Calculated properties

Calculations on a-Al$_{2}$O$_{3}$-ZrO$_{2}$-BaO-SiO$_{2}$ (18.5 mol% ZrO$_{2}$, 16.9 mol% BaO and 10.8 mol% SiO$_{2}$, balance Al$_{2}$O$_{3}$) with r2SCAN+rVV10 (remark: a learned potential made the glass) yield a density of 3.673 g/cm³, a Young's modulus of 114 GPa, a mean coordination of the cations of 4.97, a mean bond length of 2.020 Å and a formation energy of -3.28 eV/atom.
Calculations on a-Al$_{2}$O$_{3}$-HfO$_{2}$ (44.9 mol% Al$_{2}$O$_{3}$, balance HfO$_{2}$) with r2SCAN+rVV10 (remark: a learned potential made the glass) yield a density of 6.064 g/cm³, a Young's modulus of 160 GPa, a mean coordination of the cations of 5.29, a mean bond length of 1.945 Å and a formation energy of -3.43 eV/atom.
Calculations on a-In$_{2}$O$_{3}$-WO$_{3}$-SnO$_{2}$ (31.7 mol% WO$_{3}$ and 9.5 mol% SnO$_{2}$, balance In$_{2}$O$_{3}$) with r2SCAN+rVV10 (remark: a learned potential made the glass) yield a density of 6.997 g/cm³, a Young's modulus of 94.6 GPa, a mean coordination of the cations of 5.62, a mean bond length of 2.094 Å and a formation energy of -1.92 eV/atom.
Calculations on amorphous Zn40In34Sn26 oxide with r2SCAN+rVV10 (remark: a learned potential made the glass) yield a density of 6.441 g/cm³, a Young's modulus of 115 GPa, a mean coordination of the cations of 5.26, a mean bond length of 2.084 Å and a formation energy of -1.71 eV/atom.
With DFT-r2SCAN, we obtain for amorphous Ni46Co38B16 (remark: a learned potential made the glass) a density of 8.496 g/cm³, a mean coordination of 12.2, a mean bond length of 2.407 Å and a formation energy of 0.0317 eV/atom.
With r2SCAN+rVV10, we obtain for amorphous Ta$_{2}$O$_{5}$/Nb$_{2}$O$_{5}$-doped TeO$_{2}$ (13.4 mol% Ta$_{2}$O$_{5}$ and 2.9 mol% Nb$_{2}$O$_{5}$) (remark: a learned potential made the glass) a density of 5.990 g/cm³, a Young's modulus of 57.6 GPa, a mean coordination of the cations of 4.52, a mean bond length of 1.965 Å and a formation energy of -1.69 eV/atom.
With r2SCAN+rVV10, we obtain for a-La$_{0.93}$Al$_{0.07}$O$_{1.5}$ (remark: a learned potential made the glass) a density of 6.017 g/cm³, a Young's modulus of 75.6 GPa, a mean coordination of the cations of 6.11, a mean bond length of 2.416 Å and a formation energy of -3.62 eV/atom.
Calculations on a-Si$_{0.78}$Al$_{0.22}$O$_{x}$N$_{y}$ (N/(N+O) = 0.43) with r2SCAN+rVV10 (remark: a learned potential made the glass) yield a density of 2.838 g/cm³, a Young's modulus of 158 GPa, a mean coordination of the cations of 4.09, a mean bond length of 1.725 Å and a formation energy of -2.10 eV/atom.
Calculations on amorphous La54Al26Si20 oxide with a learned potential yield a density of 4.848 g/cm³, a number density of 67.03 atoms/nm³ and a mean coordination of the cations of 5.706.
Calculations on a-In$_{0.94}$Zn$_{0.06}$O$_{1.47}$ with r2SCAN+rVV10 (remark: a learned potential made the glass) yield a density of 6.791 g/cm³, a Young's modulus of 109 GPa, a mean coordination of the cations of 5.49, a mean bond length of 2.152 Å and a formation energy of -1.76 eV/atom.
With r2SCAN+rVV10, we obtain for a-Si$_{0.56}$Mg$_{0.32}$Ba$_{0.12}$O$_{x}$N$_{y}$ (N/(N+O) = 0.46) (remark: a learned potential made the glass) a density of 3.318 g/cm³, a Young's modulus of 108 GPa, a mean coordination of the cations of 4.63, a mean bond length of 2.049 Å and a formation energy of -2.13 eV/atom.
Calculations on a-As$_{27}$Sb$_{18}$Se$_{7.6}$Si$_{13}$Te$_{34.4}$ with a learned potential yield a density of 4.999 g/cm³, a number density of 31.45 atoms/nm³ and a mean coordination of 2.857.